Compound & Symmetry & System & Method & Result \\
\hline
Ga$_{2}$SiS & I$\bar{4}$2d, no. 122 & (110) face, 9.8 Å thick film & HSE06 & ionisation energy 5.55 eV \\
beta-molybdenum diboride & - & W$_\text{Mo}$, site fraction 1/8 & PET-OMat-S (machine-learned potential) & ΔE$_{sub}$ 0.31 eV \\